free-standing (110) slab of tetragonal (P42/nmc) HfO2 with 6 cation layers, 3.6 × 3.6 × 5.2 Å cell setting, 1×2 lateral supercell, adsorbate-free, no symmetry breaking allowed
functional: PBEsol on r2SCAN+rVV10 geometries
remark: not checked against measurements
relative energy of the parent bulk polymorph, referenced to bulk monoclinic P21/c: 134.8 meV per cation

gas-phase dissociation TiCl4(PMe3)⁺ → TiCl4 + PMe3⁺
functional: ωB97M-V//ωB97X-D3(BJ)
remark: not checked against measurements
dissociation energy at 0 K: 0.33 eV

Ta_2/1T-PtSe2 (monolayer), lowest-energy configuration found, surface reaction allowed
functional: r2SCAN+rVV10
remark: this method missed its lab check; an atom lies within the surface; it reacts with the surface, and a lower structure may well be missing
−E_form per atom of the adsorbed cluster, relative to isolated adatoms (positive = stable): 0.53 eV
formation energy per metal atom (reference: bulk metal): 0.34 eV
average energy per atom needed to remove all atoms of the cluster from the surface to vacuum as free atoms: 7.97 eV

AlHI(a) → AlI(a) + H(a) on IrAl(110)-Al/Ir
functional: harmonic transition-state theory on rev-vdW-DF2
remark: this method missed its lab check on barriers
log10 of the site-normalized backward rate constant in s⁻¹ at unit coverages, 300 °C: 10.9

SiMe3(NEt2) adsorbed on hydroxylated α-Al2O3(0001), with 15.3 bridging OH per nm², molecular adsorbate, areal density 0.73 nm⁻²
functional: r2SCAN+rVV10
distortion energy of the surface on adsorption: 0.03 eV
deformation energy of the adsorbate: 0.13 eV
interaction term of the adsorption energy, with adsorbate and surface in their deformed geometries: -0.97 eV
change in nonlocal dispersion energy on adsorption: -0.54 eV

short-circuited Rh/BaTiO3/Rh heterostructure (tetragonal P4mm film, all layers (001)-oriented), abrupt interfaces, fcc Rh strained to match a single-domain film of 16 cation planes, TiO2-terminated below and BaO-terminated above, P_up state formed spontaneously from P_down
functional: PBEsol on r2SCAN+rVV10 geometries
remark: the same calculation in HSE06 missed its lab check
n-type Schottky barrier with polarisation pointing away from the interface: 0.35 eV
electron injection barrier at the electrode to which the polarization points: 0.63 eV
E_F − E_V at the interface that the polarisation points away from: 1.49 eV
hole barrier height for polarization directed toward the interface: 1.20 eV

amorphous 1:3:2 indium-gallium-zinc oxide, O atom (neighbours Ga at 1.88 Å (which has 4 O), Ga at 1.90 Å (4 O), Ga at 1.99 Å (5 O); 3.3 Å from the defect) at an O vacancy (charge +2; the missing O was bonded to 1 In, 1 Ga and 1 Zn; nearest metals Zn at 2.4 Å, In at 2.5 Å, Ga at 2.8 Å, Zn at 3.1 Å and Zn at 3.3 Å)
functional: DFT (r2SCAN)
remark: not checked against measurements; a learned potential made the glass; without the cell's charged background, about 0.2 eV higher per unit of positive charge; with the core hole its sign may differ
O 1s binding energy shift in the initial-state approximation, relative to the O mean in the pristine film: 0.29 eV
initial-state ΔBE(O 1s) vs. the same atom without the defect: 0.72 eV

hexagonal lanthanum oxide (P-3m1), Gd dopant on a La site
functional: hybrid DFT (HSE06)
remark: this charge state isn't settled
minimum Gd–O interatomic distance in charge state -2: 2.23 angstrom
Gd dopant offset from the lattice site at q = -2: 0.09 angstrom

gas-phase reaction Nb2Cl10 → 2 NbCl5
functional: PBE0-D3(BJ)
remark: not checked against measurements
Δ_dissH(298 K): 50.8 kJ/mol
molar reaction entropy at 298 K, 1 bar: 183 J/(mol K)

hexagonal hafnium diboride
functional: r2SCAN+rVV10//rev-vdW-DF2
remark: not checked against measurements
Gibbs free energy of formation at 200 °C (harmonic approximation): -1.083 eV atom⁻¹
Gibbs free energy of formation at 300 °C (harmonic approximation): -1.079 eV atom⁻¹
Gibbs free energy of formation at 400 °C (harmonic approximation): -1.076 eV atom⁻¹

nitrogen-on-oxygen substitutional defect in InGaZnO4 (amorphous, 270 K/ps cooling), charge 0, with N bonded to Ga at 1.85 Å, Zn at 2.01 Å, In at 2.17 Å, In at 2.18 Å
functional: DFT (r2SCAN)
remark: a learned potential made the glass
net Bader charge of that nitrogen atom: -1.26 e

a free-standing (110) film of 6 cation layers cut from tetragonal (P42/nmc) Hf0.5Zr0.5O2, indexed on a 3.6 × 3.6 × 5.2 Å cell, Hf and Zr in alternate planes, with 2 × (O added as a peroxide) on each face per 26 Å² cell
functional: HSE06 on r2SCAN+rVV10 geometries
remark: not checked against measurements; it may have no barrier to the lower form; only metastable
specific surface energy (mean of both faces, relative to the crystal and free O2 at 0 K): 2.13 J m⁻²
energy above the monoclinic bulk (space group P21/c), with O2 referenced to the free molecule at 0 K: 706.6 meV per cation
E_ads per O bound as peroxide (vs. bare film + O2, negative if favorable): 0.263 eV
unsigned vacuum potential jump ΔV_vac between opposite faces: 0.01 eV
ionization energy shift with respect to the bare film (referenced to the bulk band edge, average of both faces): 1.57 eV

rock salt AlN with Ga on 83.3% of the cation sites, stress-free, one quasi-random Ga40Al8N48 cell
functional: HSE06 on r2SCAN+rVV10 geometries
remark: this method missed its lab check
calculated VBM–CBM gap (counting any defect levels): 2.41 eV

gas-phase reaction SbCl3(SMe2) → SbCl3 + Me2S
functional: ωB97M-V//PBE0-D3(BJ)
remark: not checked against measurements
ΔH_diss(298 K) of the bond: 37.6 kJ/mol
reaction Gibbs energy, Δ_rG, at T = 298 K and p = 1 bar: -5 kJ/mol
reaction Gibbs energy, Δ_rG, at T = 500 K and p = 1 bar: -37 kJ/mol
reaction Gibbs energy, Δ_rG, at T = 700 K and p = 1 bar: -69 kJ/mol

the gas-phase dissociative electron attachment e⁻ + SnMe3(SiCl3) → SnMe2(SiCl3)⁻ + CH3
functional: PBE0-D3(BJ)//ωB97X-D3(BJ)
remark: not checked against measurements
reaction threshold energy from thermochemistry at 0 K: 0.30 eV

non-polar Pbcn phase of HfO2 with 12.5% of the cations replaced by Ce, 0 GPa, Hf28Ce4O64 quasirandom supercell, single configuration
functional: DFT (r2SCAN)
remark: not checked against measurements
energy referenced to the polar Pca21 structure: 24.1 meV per formula unit

amorphous InGaO_x (In/Ga = 1/2), Ga atom (neighbours O at 1.81, 1.85, 1.89 and 1.92 Å; nearest metal Ga at 3.08 Å; 2.67 Å from the defect) at interstitial H (charge +1; as a hydroxyl; nearest metals Ga at 2.5 Å, Ga at 2.6 Å, In at 2.7 Å, Ga at 2.7 Å and In at 2.9 Å)
functional: LAK ΔSCF on r2SCAN geometries
remark: not checked against measurements; a learned potential made the glass; includes a lasting rearrangement of the glass; without the cell's charged background, about 0.2 eV higher per unit of positive charge
XPS chemical shift ΔE_b of the Ga 2p level relative to its mean in the defect-free film: 0.39 eV

a 2-atom Au cluster on bare cubic TaN(100), distorted, lowest form found, unreacted with the surface
functional: DFT (PBEsol)
remark: the same calculation in r2SCAN+rVV10 missed its lab check; a soft, vacancy-free slab, unlike the real crystal
−E_form per atom of the adsorbed cluster, relative to isolated adatoms (positive = stable): 0.16 eV
ΔE for detaching one adatom to infinite separation on the surface: 0.31 eV
formation energy per metal atom (reference: bulk metal): 0.51 eV
average energy per atom needed to remove all atoms of the cluster from the surface to vacuum as free atoms: 3.22 eV

organosilica glass (SiCOH) with Si:CH3 = 3:2 (model composition Si27C18O45H54), one N2 molecule, in the limiting constriction of one cell, whose centre lies 1.9 Å from the nearest atom of the undistorted network, shortest contact 2.29 Å for N···H
functional: r2SCAN+rVV10
remark: not checked against measurements; the glass is a bond-switching model
activation energy of permeability (peak of the lowest-barrier path across the glass, gas-phase reference): 0.53 eV
E_TS − E_min for diffusion (TS: highest point of the easiest path through the glass, min: lowest-energy site): 0.71 eV
ZPVE contribution to the permeation energy barrier: 0.04 eV

the reaction H2* → 2 H* on Mo(321) precovered with 5.4 SiCl per nm², 1.11 nm² cell
functional: rev-vdW-DF2
remark: this method missed its lab check on clean surfaces' barriers; an adsorbed state may be short-lived; the layer is metastable
activation energy of the reverse reaction from the separately adsorbed products: 0.98 eV

HfO2 doped with 6.25% Mo (cation-site basis) in the polar orthorhombic Pca2_1 phase, with 3.12% cation vacancies (cation-site basis) as charge compensation, unstressed, a single quasi-random Hf29Mo2O64 supercell, uniform P reversal in which polar and spacer layers trade places
functional: DFT (PBEsol)
remark: not checked against measurements
ΔE between final and initial polarization states, E_final − E_initial, with dopants kept on their original sites: 7.4 meV per formula unit
spontaneous polarization P_s (half the switched charge along c): 56.5 μC cm⁻²

splitting of Mo(CO)3* into Mo(CO)2* and CO* on the Mo3Si(110) surface with silicon as the outermost layer
functional: optB88-vdW//rev-vdW-DF2
remark: the same calculation in rev-vdW-DF2 missed its lab check; an earlier saddle may be higher
activation barrier relative to the adsorbed reactant: 0.53 eV

vitreous SiO2, reaction Si-O + CH3OH → Si-OCH3 + H-O of one molecule with one Si-O bond, for one 1.63 Å Si–O bond chosen for its low-energy transition state, attacked Si coordinated by 4 O, leaving O by 2 Si, Si–O–Si angle 125°
functional: r2SCAN+rVV10
remark: this method missed its lab check on reaction energies; a learned potential made the glass
Gibbs energy of reaction Δ_rG (25 °C, all partial pressures 1 bar): -0.16 eV
Gibbs energy of reaction Δ_rG (400 °C, all partial pressures 1 bar): 0.45 eV
Gibbs energy of reaction Δ_rG (900 °C, all partial pressures 1 bar): 1.23 eV

an extra C atom in amorphous Ta4N5, in one cell, at the highest saddle of the easiest endless path, with nearby atoms N 1.44, Ta 2.03, Ta 2.16, Ta 2.26, Ta 2.44 Å away, without zero-point energy
functional: RPBE on rescaled r2SCAN geometries
remark: not checked against measurements; the glass itself settled at a site, which makes this unsure; for H in metallic glasses such barriers are mostly above the measured ones; a learned potential made the glass
activation energy for diffusion: 2.56 eV